Calculated properties

electron-attachment-induced fragmentation of vapor-phase CH₂FI into CH₂I⁻ and neutral F by CCSD(T)//ωB97X-D3(BJ) (remark: not checked against measurements) -> thermodynamic threshold energy at 0 K 3.44 eV
gaseous SnH2(SiH3), name: dihydrido(silyl)tin by binary-encounter-Bethe (BEB) theory on Hartree-Fock orbitals with an ωB97M-V threshold (remark: not checked against measurements) -> total electron-impact ionization cross section at 50 eV 9.75 Å², total electron-impact ionization cross section at 70 eV 9.54 Å², total electron-impact ionization cross section at 100 eV 8.65 Å², total electron-impact ionization cross section at 200 eV 6.21 Å², total electron-impact ionization cross section at 500 eV 3.37 Å², total electron-impact ionization cross section at 1000 eV 1.98 Å²
the reaction Ir(MeCp)(cod)* → Ir(cyclo[CCH2CH2CHCHCH2CH2CH])(MeCp)* + H* on Ir(111) precovered with 1.2 (MeCp) per nm², 1.61 nm² cell, cod: 1,5-cyclooctadiene by r2SCAN+rVV10//rev-vdW-DF2 (remark: the same calculation in rev-vdW-DF2 missed its lab check on clean surfaces' barriers; the barrier may be too high, as the path starts above the reactants' lowest state) -> forward activation barrier from the adsorbed reactant 0.55 eV
a-InGaZnO₄, In atom (bonded to 4 O and 1 H; to 5 O without the defect; 1.84 Å from the defect) at an O vacancy holding two H (charge 0; as two H on metals; the missing O was bonded to 2 In, 1 Ga and 1 Zn; nearest metals In at 2.1 Å, Zn at 2.2 Å, Ga at 2.3 Å, In at 2.6 Å and Zn at 3.0 Å) by HSE06 on r2SCAN geometries (remark: such values missed their lab check, which had only other elements; a learned potential made the glass) -> ¹¹⁵In NMR quadrupolar coupling parameter C_Q -270 MHz
monoclinic hafnia (P2₁/c, No. 14), complex formed by a nitrogen interstitial defect and a fluorine-for-oxygen substitution, charge +1, spin 1/2, on the O site with 3 Hf at a mean 2.08 Å, about C1 symmetry, nucleus: Hf with 7 O at 2.04 to 2.31 Å and 1 N at 2.78 Å, 2.78 Å from the atom with the most spin by r2SCAN on HSE06 geometries (remark: this charge is never the stable one) -> N↑ − N↓ in the atom's Voronoi cell 0.003 electrons
amorphous mixed oxide of indium, gallium and zinc in the atomic proportions 2:1:2, Zn atom (bonded to 4 O; 3.96 Å from the defect) at an O vacancy (charge +2; the missing O was bonded to 2 In and 1 Zn; nearest metals In at 2.1 Å, In at 2.4 Å, Zn at 2.7 Å, Ga at 3.1 Å and Zn at 3.4 Å) by r2SCAN meta-GGA (remark: such values missed their lab check; a learned potential made the glass) -> ⁶⁷Zn NMR quadrupolar coupling parameter C_Q -19.6 MHz, EFG asymmetry parameter η 0.66
CHC on Co/Si-terminated CoSi(100) with 13.7 preadsorbed Si atoms per nm², slab area 1.17 × 10⁻¹⁴ cm² per cell by r2SCAN+rVV10//rev-vdW-DF2 (remark: the same calculation in rev-vdW-DF2 missed its lab check on clean surfaces; the slab's lower magnetic state isn't used) -> reaction energy of formation from gaseous CH₄ and gaseous H₂ 3.33 eV, coverage-induced change in adsorption energy from the clean surface (positive if weaker) -0.18 eV
CH₂CHCHCH₂O* + O* → CH₂CHCCH₂O* + OH* step on the (101̄5) surface of Ru by rev-vdW-DF2 (remark: this method missed its lab check) -> Ea relative to separately adsorbed reactants 1.90 eV
(111) surface of silicon with every outermost atom terminated by a single hydrogen atom, etch step (*Si)3SiH + F(g) → (*Si)3Si• + HF(g) (F• taking H), simulation box with 1.15 nm² in-plane area by HSE06-D3(BJ)//r2SCAN+rVV10 with a CCSD(T) cluster correction (remark: not checked against measurements) -> ΔE_rxn with reactants and products at infinite separation -2.44 eV, relative energy of the adsorbed product state (separated reactants = 0) -2.54 eV, desorption energy of the gas-phase product 0.10 eV
organosilicate glass (SiCOH) with CH3/Si = 1 (Si₂₂C₂₂O₃₃H₆₆ model), one triplet O2 molecule, one amorphous cell, at the diffusion path's bottleneck, nearest atom 2.02 Å from its center in the gas-free matrix, minimum penetrant–matrix distance O–H 2.43 Å by r2SCAN+rVV10 (remark: not checked against measurements; the glass is a bond-switching model; the search can miss sites where the gas takes an electron or reacts; a lower path may be missing) -> permeation energy barrier ΔE_perm (top of the easiest pathway through the glass, with the free gas as zero) 0.07 eV, ETS − E_min for diffusion (TS: highest point of the easiest path through the glass, min: lowest-energy site) 0.32 eV, ZPE correction to the permeation barrier 0.03 eV
H interstitial near the Si(001) interface with Si₄O₅N₂, depth 0.9 Å in Si (interface 2), bonded to 1 N in charge state +1 and to 1 Si in charge state -1 by HISS (remark: one site in one model; a metastable level in HSE06; its depth differs with its charge; the same calculation in HSE06 missed its lab check) -> Et − Ev (0/-1), Si 0.99 eV
non-crystalline Si₃N₄ with 4.3 surface NH₂ and 4.3 surface NH per square nanometer, reaction N-H* + MoCl5 → N-MoCl4* + HCl at a full inhibitor layer of benzotriazole (bound by benzotriazole + NH2* → C6H4N3* + NH3; 3.4 per nm²), less one molecule per cell,, A = 1.16 nm², P = 10 Pa by transition-state theory on r2SCAN+rVV10 (remark: not checked against measurements; from a constrained structure, not a true saddle; its edge-sharing tetrahedra may be unusually reactive; one patch of a glass that a learned potential made; the products lie above the transition state; the slab has a lower form; with estimated vibrations) -> Arrhenius activation energy at 400 °C, relative to the adsorbed state 0.52 eV, log10 of the frequency factor for reaction of the adsorbed molecule in s⁻¹ at 400 °C 13.2, log10 of the rate constant from the adsorbed state in s⁻¹ at 400 °C 9.3, log10 of the reactive uptake coefficient at 400 °C -1.1
CoSi2 (Fm-3m), free-standing 1.53 nm thick (111) film, 15 atomic layers, both faces Si-terminated and cut 0.77 Å above the next Co layer by RPBE on rescaled r2SCAN geometries -> g(EF), electronic density of states per atom at the Fermi level 0.489 states/(eV atom)
an isolated pair of neutral O and Pd atoms, lowest electronic state found by scalar-relativistic r2SCAN -> highest occupied molecular orbital energy at a separation of 0.5 Å -5.13 eV, highest occupied molecular orbital energy at a separation of 0.6 Å -5.36 eV, highest occupied molecular orbital energy at a separation of 0.7 Å -5.17 eV, highest occupied molecular orbital energy at a separation of 0.8 Å -5.07 eV, highest occupied molecular orbital energy at a separation of 0.9 Å -5.02 eV, highest occupied molecular orbital energy at a separation of 1 Å -4.87 eV
gaseous cyclo[C(CH3)(SiH3)CHCHCHCH] by PBE0-D3(BJ) -> permanent dipole moment 0.53 D, E_HOMO -6.46 eV, computed HOMO–LUMO energy gap 5.69 eV, zero-point energy 357.9 kJ/mol, standard entropy S° at 298 K 355 J/(mol K)
monoclinic HZO (Pc, No. 7), tungsten-for-hafnium substitution, net spin moment: 3 μB for charge -1, 2 μB for charge -2 by DD-r2SCAN (remark: one charge is never the lowest (negative U); such values missed their lab check) -> E_rel (q = -1, from the q = -2 geometry) 1.26 eV, Huang–Rhys S of the final charge state -1 after a vertical transition at the geometry of charge state -2 44, effective phonon energy ħΩ in charge state -1, along the -1/-2 configuration coordinate 24 meV, effective phonon energy ħΩ in charge state -2, along the -1/-2 configuration coordinate 25 meV